Within transition-state theory on rev-vdW-DF2//r2SCAN+rVV10, the etch step (*Ge)(*GeH)2GeH + H2(g) → (*Ge)(*GeH)GeH2 + *GeH2 (H2 breaking the Ge-Ge chain bond) on H-Ge(110) surface with each top Ge atom singly terminated (lateral cell size: 1.36 nm²) (remark: r2SCAN+rVV10 missed its lab check on barriers) is found to have a log10 of the reaction rate per free site in s⁻¹ from the gas phase at 1 Torr and 25 °C of -40.0, a log10 of the reaction rate per free site in s⁻¹ from the gas phase at 1 Torr and 250 °C of -20.6 and a log10 of the reaction rate per free site in s⁻¹ from the gas phase at 1 Torr and 600 °C of -10.3.
the reaction AlHBr* → AlBr* + H* on Al-terminated Al3Ta(110) was studied in optB88-vdW//rev-vdW-DF2 (remark: the same calculation in rev-vdW-DF2 missed its lab check; the top lies below the separated reactants or products), where its activation energy (E_a) relative to the adsorbed reactant state equals 0.51 eV.
Within optB88-vdW//r2SCAN+rVV10, trichloro(cyclopentadienyl)hafnium adsorbed on amorphous TiO₂ surface with an OH density of 4.1 nm⁻² (1.46 nm² periodic slab model) (remark: not checked against measurements; one patch of a glass that a learned potential made) is found to have a molecular E_ads, negative for exothermic adsorption of -1.70 eV.
a free pair of neutral lithium and magnesium atoms (zero of energy at infinitely separated atoms, lowest electronic state obtained) was studied in scalar-relativistic MP2 (remark: not checked against measurements), where its V(r = 0.25 Å) equals 587.4 eV, its V(r = 0.3 Å) equals 413.4 eV, its V(r = 0.35 Å) equals 309.6 eV, its V(r = 0.4 Å) equals 240.2 eV, its V(r = 0.45 Å) equals 186.1 eV and its V(r = 0.5 Å) equals 143.7 eV.
Random vacancies on the Si sublattice of cubic ruthenium monosilicide (space group Pm3̄m, No. 221) (24% of Si sites, equivalent to 11.8 per 100 total lattice sites, no thermal vibrations, isotropic average) was studied in r2SCAN + Kubo-Greenwood on PBEsol geometries (remark: not checked against measurements), where its ρ_0 equals 67.4 μΩ cm and its concentration-normalised residual resistivity of the defects equals 5.7 μΩ cm per % of sites.
Within RPBE, the Rh-Rh contact between fcc (111) faces with interfacial N at 12.4 at/nm² (order bottom → top, close-packed rows parallel, leads in twin relation) (remark: the same calculation in r2SCAN missed its lab check; an idealized interface) is found to have a lowest work of separation over all cuts of 0.98 J/m^2.
Within PBEsol (partly with r2SCAN force constants) + T-matrix and Boltzmann transport, Ir on Al's site in α-Al2O3 (space group R-3c) (neutral, 1e20 defects/cm³, averaged over directions) (remark: the same calculation in r2SCAN missed its lab check) is found to have a drop in κ_lat at room temperature of 34 % and an increase in inverse thermal conductivity at room temperature of 14 m K/kW.
the Σ83 (735)[11-2] symmetric tilt grain boundary in bcc Mo was studied in PBEsol (remark: the same calculation in r2SCAN missed its lab check), where its grain-boundary energy, γ_GB equals 2.050 J/m^2.
The reaction [C5H15N2Si]* + Ru(tmm)(CO)3 → [C5H15N2Si]Ru(tmm)(CO)2* + CO (Ru(tmm)(CO)3 = tricarbonyl(trimethylenemethane)ruthenium) at a full inhibitor layer of tris(dimethylamino)(methyl)silane (bound by SiMe(NMe2)3 + H* → SiC5H15N2* + C2H7N; 0.7 per nm²) on methylated amorphous SiO2 (a model of SiOCH), with 2.8 Si-CH3 and 1.4 OH per nm² (1.45 nm² cell, gas at 10 Pa) was studied in transition-state theory on r2SCAN+rVV10 (remark: not checked against measurements; an unconfirmed saddle; one patch of a glass that a learned potential made; the slab may have a lower form; with estimated vibrations), where its log₁₀ of the net reaction rate per surface site (s⁻¹) at 150 °C, side reactions ignored equals -18.7, its log₁₀ of the net reaction rate per surface site (s⁻¹) at 250 °C, side reactions ignored equals -15.2 and its log₁₀ of the net reaction rate per surface site (s⁻¹) at 350 °C, side reactions ignored equals -12.9.
Within ωB97M-V//r2SCAN+rVV10, ZrCp(NMe2)3 adsorbed on hydroxylated monoclinic ZrO2(-111), with 4.5 bridging OH per nm² (undissociated, 0.75 molecules/nm²) (remark: not checked against measurements) is found to have a binding energy to the surface (negative if bound) of -1.81 eV.
the gas-phase dissociative ionization e⁻ + SOF3 → SF3 + O⁺ + 2 e⁻ was studied in r2SCAN-D4//ωB97X-D3(BJ) (remark: not checked against measurements), where its thermodynamic threshold (T = 0 K) equals 17.91 eV.
An O vacancy holding one H (charge 0; as H on metal; the missing O was bonded to 1 In and 2 Ga; nearest metals In at 1.9 Å, Ga at 2.0 Å, Ga at 2.3 Å, Ga at 3.2 Å and Ga at 3.6 Å) in amorphous indium-gallium oxide (1:5 In:Ga) was studied in r2SCAN (remark: not checked against measurements; a learned potential made the glass; this form is never the stable one in HSE06), where its square root of the second central moment of the full EPR spectrum due to In, Ga and H hyperfine interactions equals 259.9 mT, its standard deviation σ of the entire In, Ga and H hyperfine pattern in ESR after removing the nucleus with the largest contribution equals 48.6 mT and its fractional spin participation ratio in a supercell of approximately 180 atoms equals 0.048.
the gas-phase protolysis Rh(cod)Cp + HI → Rh(cod)I + CpH (cod: 1,5-cyclooctadiene) was studied in ωB97X-D3(BJ), where its ΔS_r(T = 298 K, P = 1 bar) equals 39.5 J/(mol K) and its vibrational zero-point term in Δ_rH equals 9.9 kJ/mol.
Within r2SCAN+rVV10, the reaction Hf* + 4 F* + 2 HNMe2(g) → Hf vacancy + HfF2(NMe2)2(g) + 2 HF(g) at a top Hf atom (originally bonded to 6 F) on (100)-oriented HfF₄ surface (in-plane supercell area: 1.52 nm2) (remark: this method missed its lab check on which materials etch) is found to have an overall reaction energy per atom removed of 5.90 eV.
Within harmonic transition-state theory on r2SCAN+rVV10//rev-vdW-DF2, the elementary step cyclo[C(CHCH₂)CCCHCH]_ads → cyclo[C(CHCH)CCCHCH]_ads + H_ads at the Si-terminated NiSi₂(111) surface (remark: the same calculation in rev-vdW-DF2 missed its lab check on barriers) is found to have a log10 of the forward rate constant in s⁻¹ at 200 °C of 1.1, a log10 of the forward rate constant in s⁻¹ at 300 °C of 3.3, a log10 of the forward rate constant in s⁻¹ at 400 °C of 4.9 and a base-10 logarithm of the per-site reverse rate constant in s⁻¹ at 300 °C and unit coverages of 3.5.
a free-standing (011) film of 3 cation layers cut from non-polar orthorhombic (Pbcn) Hf0.5Zr0.5O2 (indexed on a 4.9 × 5.7 × 5.2 Å cell, Hf and Zr in alternate planes, bare) was studied in r2SCAN+rVV10 (remark: not checked against measurements; it may have no barrier to the lower form; only metastable), where its magnitude of the cation off-centring relative to the anions, parallel to the surface, at the centre of the film equals 0.101 angstrom and its out-of-plane cation–anion polar displacement magnitude δ_⊥ at the film center equals 0.009 angstrom.